First-principles data

With rev-vdW-DF2, we obtain for an ordered monolayer of the thiol C6HF5S (R-SH → RS* + H*, R = pentafluorophenyl, H* on a surface anion) on bare (111) surface of Cu2O (3.23 molecules per nm², 2 per cell) (remark: not checked against measurements; a non-stoichiometric surface may be more stable; the molecules pull a cation off the surface, and may etch it) a monolayer formation energy per molecule from the uncoated substrate and the vapor (negative values favorable) of -2.15 eV and a ΔE_rxn per unit area (vs uncoated surface + gas, negative if exothermic) of -6.9 eV/nm².
Calculations on the 180° domain wall on (10-10) in wurtzite MgS (the zigzag inversion boundary IDB*) with r²SCAN (remark: not checked against measurements) yield a domain-wall energy of 82.7 mJ/m², a domain-wall migration barrier per unit area of 190.2 mJ/m² and a domain-to-domain polarization change, ΔP of 108.9 μC/cm2.
Calculations on niobium at the zinc position in ZnInGaO4 (zinc indium gallium oxide) in R3m (ordered model, charge +3, no free-carrier scattering, 1e20 defects/cm³) with r2SCAN + T-matrix and Boltzmann transport (remark: this method missed its lab check on dopants that give free carriers; the real, disordered material conducts heat much less well) yield a ⟨τ_ph-def⁻¹⟩ at 0.5 THz (mass difference only) of 0.00093 ns⁻¹, a ⟨τ_ph-def⁻¹⟩ at 1 THz (mass difference only) of 0.017 ns⁻¹, a ⟨τ_ph-def⁻¹⟩ at 1.5 THz (mass difference only) of 0.11 ns⁻¹, a ⟨τ_ph-def⁻¹⟩ at 2 THz (mass difference only) of 0.54 ns⁻¹, a ⟨τ_ph-def⁻¹⟩ at 3 THz (mass difference only) of 8.2 ns⁻¹ and a ⟨τ_ph-def⁻¹⟩ at 4 THz (mass difference only) of 17 ns⁻¹.
With DD-PBE0, we obtain for amorphous In2O3 with one O atom replaced by N (at an O site originally bonded to In at 2.09 Å, In at 2.14 Å, In at 2.21 Å, In at 2.27 Å, Fermi level at the conduction band minimum, against ½N2 and ½O2) (remark: a learned potential made the glass; not checked against measurements, and a related check on crystals missed; one site in one model) an energy required to form the defect in charge state +1 of 5.38 eV and an energy required to form the defect in charge state -1 of 4.21 eV.
With r2SCAN+rVV10, we obtain for HfBr4 adsorbed on TiN(111) terminated by a complete O layer on the sites of the next N layer (coverage 1.08 per nm², intact) (remark: an idealized termination) a net atoms-in-molecules (Bader) charge on the adsorbate of 0.04 e and an adsorbate-induced work function change of 0.02 eV.
With ωB97M-V//r2SCAN+rVV10 with a CCSD(T) cluster correction, we obtain for the ligand transfer F* + AlCl2(CH3) → Cl* + AlFCl(CH3), which hands Cl to a top Si atom (originally bonded to 3 O and 1 F) on α-cristobalite SiO2(101) with 4.9 F per nm² (1.63 nm² cell) (remark: not checked against measurements) an energy of adsorption before the reaction step (negative if bound) of -0.64 eV, an E_rxn, isolated reactants to isolated products of 0.29 eV, an energy of the adsorbed products relative to the separated reactants, before desorption of 0.06 eV and a ΔE_des of the gaseous product of 0.24 eV.
With DFT-LDA, we obtain for Hf-doped rutile TiO2 (1 Hf replacing Ti in 8 formula units) (stress-free, space group C2/m, the ideal rutile cell's axes a ≤ b, single domain at 0 K and fixed strain) (remark: the same calculation in r2SCAN+rVV10 missed its lab check; undoped rutile TiO2 comes out much too soft) a secant permittivity along c between ±1 MV/cm of 202, an induced polarization along c at 1 MV/cm of 17.82 μC/cm2 and an ESD at 1 MV/cm along c of 8.46 J/cm³.
With LAK on r2SCAN geometries, we obtain for an O atom (bonded to 2 Ga; to 1 In and 2 Ga without the defect; 2.71 Å from the defect) at an O vacancy holding one H (charge -1; as H on metal; the missing O was bonded to 1 In, 1 Ga and 2 Zn; nearest metals Zn at 2.0 Å, Ga at 2.0 Å, In at 2.1 Å, Zn at 2.3 Å and Zn at 3.4 Å) in a-InGaZnO (In:Ga:Zn = 1:1:2) (remark: such values missed their lab check; a learned potential made the glass; it may ionize in a larger cell; metals trap two of the electrons, and in HSE06 such forms are almost never as stable as charge +1) a C_Q(¹⁷O) of -4.41 MHz.
Calculations on the gas-phase dissociative electron attachment e⁻ + CH2=NH → CH2⁻ + NH (parent molecule: methanimine) with ωB97M-V//ωB97X-D3(BJ) (remark: not checked against measurements) yield a minimum energy thermochemically required for the reaction at 0 K of 6.09 eV.
Calculations on the isolated neutral Mn–Xe diatomic system (lowest electronic state found, spin-unrestricted) with scalar-relativistic r2SCAN yield a number of excess majority-spin electrons at a distance of 0.3 Å of 1, a number of excess majority-spin electrons at a distance of 0.35 Å of 1, a number of excess majority-spin electrons at a distance of 0.4 Å of 1, a number of excess majority-spin electrons at a distance of 0.45 Å of 1, a number of excess majority-spin electrons at a distance of 0.5 Å of 1 and a number of excess majority-spin electrons at a distance of 0.6 Å of 1.
With ωB97M-V//ωB97X-D3(BJ), we obtain for the gas-phase dissociative ionization e⁻ + WCl5(NEtMe) → WCl4(NEtMe) + Cl⁺ + 2 e⁻ (remark: not checked against measurements) a minimum energy thermochemically required for the reaction at 0 K of 14.95 eV.
Calculations on the gas-phase ligand exchange ZnCl2 + BH3 → ZnHCl + BH2Cl with collision-limit rate theory on PBE0-D3(BJ)//ωB97X-D3(BJ) (remark: not checked against measurements; no saddle was found, and the real rate may be far lower) yield a base-10 logarithm of an upper limit to the limiting high-pressure rate constant k_∞ in cm³ molecule⁻¹ s⁻¹ at 100 °C of -9.8, a base-10 logarithm of an upper limit to the limiting high-pressure rate constant k_∞ in cm³ molecule⁻¹ s⁻¹ at 200 °C of -9.5, a base-10 logarithm of an upper limit to the limiting high-pressure rate constant k_∞ in cm³ molecule⁻¹ s⁻¹ at 300 °C of -9.4 and a base-10 logarithm of an upper limit to the limiting high-pressure rate constant k_∞ in cm³ molecule⁻¹ s⁻¹ at 400 °C of -9.3.
Calculations on the gas-phase dissociative electron attachment e⁻ + GaCpCl2 → GaCl2 + Cp⁻ with PBE0-D3(BJ)//ωB97X-D3(BJ) (remark: not checked against measurements) yield a minimum energy thermochemically required for the reaction at 0 K of 0.84 eV.
With PBEsol ΔSCF on HSE06 geometries, we obtain for an In atom (bonded to 4 O at 2.07 to 2.42 Å and 1 N at 2.10 Å; bonded to the added N; 2.3 Å into the amorphous In2O3 from the interface) at an O vacancy with added NH (charge 0; 1.0 Å into the amorphous In2O3 from the interface) in a stack of amorphous In2O3 capped with amorphous HfO2 (remark: atoms' shifts narrowly missed their lab check; one small model of the interface) an In 3d core-level shift with respect to the mean binding energy in the interior of a-In2O3 without the defect of -0.28 eV, an initial-state (IS) core-level shift ΔE_IS of In 3d, with the mean binding energy inside the defect-free amorphous In2O3 taken as zero of -0.26 eV and a ΔBE(In 3d), final-state component, w.r.t. avg. BE inside defect-free a-In2O3 of -0.02 eV.
With r²SCAN, we obtain for an O vacancy holding one H in amorphous In-Zn oxide (In:Zn = 1:1) (charge +1, with H bonded to Zn at 1.73 Å, In at 2.14 Å, In at 2.23 Å, and 2.67 Å from the nearest O) (remark: a learned potential made the glass; this method's wavenumbers just missed their lab check) a wavenumber of the stiffest harmonic H mode of 1276 cm-1 and a QTAIM charge of H of -0.50 e.
With B2GP-PLYP-D3(BJ)//ωB97X-D3(BJ), we obtain for the gas-phase dissociative ionization e⁻ + RuCp(allyl) → Ru(allyl) + Cp⁺ + 2 e⁻ (remark: not checked against measurements) a minimum energy thermochemically required for the reaction at 0 K of 12.84 eV.
With r2SCAN+rVV10, we obtain for the reaction Hf-N + HF → Hf-F + H-N of one molecule with one Hf-N bond in amorphous Hf2Si2O5N2 (at one 2.09 Å bond picked for a low transition state, with the attacked Hf bonded to 3 O and 3 N, and the leaving N to 1 Si and 2 Hf at angles of 111° and 122° to the bond, before the molecule comes) (remark: a learned potential made the glass) a Bader charge on Hf at the site of attack of 2.56 e and a Bader charge of the leaving nitrogen of -1.89 e.
Calculations on Si,Sn-codoped polar orthorhombic HfO2 (Pca2₁) with 3.12% Si and 3.12% Sn on the cation sites (stress-free, one quasi-random Hf30SiSnO64 cell, single domain, axis 1 the long one and 3 along the polarization as counted from fluorite) with GGA-PBEsol (remark: not checked against measurements) yield an elastic stiffness C11 of 320 GPa, an elastic stiffness C22 of 378 GPa, an elastic stiffness C33 of 379 GPa, an elastic stiffness C23 of 128 GPa, an elastic stiffness C13 of 95 GPa and an elastic stiffness C12 of 122 GPa.
With r2SCAN+rVV10, we obtain for the reaction Co* + 2 Cl* + CO(g) → CoCl2(CO)(g) at the added Co atom (originally bonded to 4 Cl) on CoCl2(10-14) slab with one more CoCl2 unit (1.49 nm² cell) (remark: not checked against measurements; another spin state is close in energy) an energy change of the overall reaction per etched atom of 0.62 eV.
Calculations on CH2C(CH2)C(CH2)CH2_ads → CH2C(CH)C(CH2)CH2_ads + H_ads on aluminum-terminated RuAl(100) with harmonic transition-state theory on optB88-vdW//rev-vdW-DF2 (remark: the same calculation in rev-vdW-DF2 missed its lab check on barriers) yield a log10 k_fwd (s⁻¹) at 200 °C of -5.6, a log10 k_fwd (s⁻¹) at 300 °C of -2.4, a log10 k_fwd (s⁻¹) at 400 °C of -0.1 and a lg(k_rev/s⁻¹) at 300 °C, site-normalised, unit coverages of 7.4.
With harmonic transition-state theory on optB88-vdW//rev-vdW-DF2, we obtain for the dissociation of adsorbed N2H4 into adsorbed NH2NH and H on CH2CHCH2-precovered Mo(110) (2.7 CH2CHCH2 per nm²) (1.12 nm² cell) (remark: the same calculation in rev-vdW-DF2 missed its lab check on clean surfaces' barriers; any barrier to entering the layer is left out) a decadic logarithm of the reactive sticking coefficient at 300 °C in the absence of blocking by the layer of 0.0.
With r2SCAN+rVV10, we obtain for Ti-doped antipolar orthorhombic Pbca HfO2 with 6.25% of the cation sites occupied by Ti (clamped to the polar phase's (001) plane at -1% biaxial strain, in its own lowest orientation, one quasi-random Hf30Ti2O64 cell) a volume/cation of 32.32 Å^3 and an average in-plane normal stress, (σ_1 + σ_2)/2, tension positive of -3.0 GPa.
With HSE06 on r2SCAN+rVV10 geometries, we obtain for Ca-Si co-doped h-BN-like GaN (25% Ca, 25% Si of cation sites), constrained to be planar (stress-free, one quasi-random Ga24Ca12Si12N48 cell) (remark: not checked against measurements) a valence-band-edge shift from the wurtzite phase, referenced to the anions of 0.34 eV and a CBM offset from the wurtzite phase with alignment at the anions of -0.31 eV.
Calculations on an O atom (bonded to 2 In and 2 Zn at 2.00 to 2.18 Å) in amorphous In-Ga-Zn oxide (In:Ga:Zn = 5:1:3) (defect-free, quenched sample 1) with r²SCAN (remark: such values missed their lab check; a learned potential made the glass) yield a C_Q(¹⁷O) of 1.05 MHz and a quadrupole asymmetry parameter η of 0.21.
Calculations on polar orthorhombic (Pca21) Hf0.5Zr0.5O2 with Si on 6.25% of the cation sites ((001) film at -2% biaxial strain, one quasi-random Hf15Zr15Si2O64 cell, lowest unconstrained path found for polarization reversal in 32 formula units) with r²SCAN (remark: not checked against measurements; the path passes a structure below both polar states) yield a switching barrier E_b of 3.2 meV per formula unit.
With PBE0-D3(BJ) on r2SCAN+rVV10 geometries, we obtain for one H2O molecule in hydrogenated amorphous silicon, with 10% H (modelled as H12Si108) (at one cell's bottleneck, in a ring of 10 Si atoms, centred 1.92 Å from the nearest atom of the undisturbed glass, closest contact O to Si 1.86 Å) (remark: not checked against measurements; a learned potential made the glass; for the intact gas, which may also react with the glass; the gas is partly an ion, which semilocal DFT favours; a lower path may be missing) an activation energy for permeation, from the gas phase to the top of the easiest path through the glass of 3.21 eV and a diffusion activation energy E_D (maximum along the most favourable pathway through the glass, measured from the most stable site) of 3.83 eV.
With rev-vdW-DF2, we obtain for an ordered monolayer of the phosphonic acid C8H19O3P (R-PO(OH)2 → RPO3* + H2, R = octyl) on (100) face of bare copper (3.94 molecules per nm², 1 per cell) (remark: this kind of calculation missed its lab check; such tilts were far too large) a tail tilt angle θ from the surface normal of 43 °.
Calculations on the gas-phase reaction Hf(CH3O)3Cp + SiH3NHSiH3 → Hf(N(SiH3)2)(CH3O)3 + CpH (second reactant: a molecular model of an imide bridge; surface modeled: silicon nitride) with r2SCAN-D4//ωB97X-D3(BJ) (remark: not checked against measurements) yield a reaction enthalpy ΔH_r (298 K) of 46.1 kJ mol⁻¹.
Calculations on a Ga atom (bonded to 4 O; 3.66 Å from the defect) at interstitial H (charge +1; as a hydroxyl; nearest metals Ga at 2.4 Å, Ga at 2.7 Å, In at 2.8 Å, Ga at 3.1 Å and Ga at 3.4 Å) in a-InGaZnO (In:Ga:Zn = 3:2:1) with r²SCAN (remark: such values missed their lab check; a learned potential made the glass) yield a ⁷¹Ga quadrupole coupling constant (C_Q) of 10.1 MHz and a quadrupole asymmetry parameter η of 0.71.
Calculations on nonpolar layered hexagonal Al0.67Sc0.33N with its layers held flat and beryllium substituting for 4.17% of the cations and oxygen for 4.17% of the anions (stress-free, one quasi-random Al30Sc16Be2N46O2 cell) with r2SCAN+rVV10 yield a volume/cation of 21.69 Å^3 and a unit-cell c/a ratio of 1.256.
Calculations on gaseous CH2tBu (name: neopentyl radical) with binary-encounter-Bethe (BEB) theory on Hartree-Fock orbitals with an ωB97M-V threshold (remark: not checked against measurements) yield an electron-impact ionisation rate coefficient for Maxwellian electrons at kT = 2 eV of 3e-16 m³/s, an electron-impact ionisation rate coefficient for Maxwellian electrons at kT = 3 eV of 2.3e-15 m³/s, an electron-impact ionisation rate coefficient for Maxwellian electrons at kT = 5 eV of 1.5e-14 m³/s and an electron-impact ionisation rate coefficient for Maxwellian electrons at kT = 10 eV of 8.5e-14 m³/s.
With RPA, we obtain for Rh(111) under a methylated silica monolayer that faces it with 2 methyl groups and 2 hydroxyl groups per Si8O12 cell (a model of a low-k dielectric) (remark: not checked against measurements; an idealized interface; sensitive to the k-points) a work of adhesion (W_adh) of 0.164 J/m2.